DFT results

Formula	Space group	System	Functional	Result
Co3Hf2Si4	P21/c	-	MACE-MPA-0 (machine-learned potential)	volume 13.2 Å³ per atom
(100)-oriented Sn2Mg2Ba surface	P4/nmm	4.9 Å slab	r2SCAN meta-GGA	surface energy 0.69 J m-2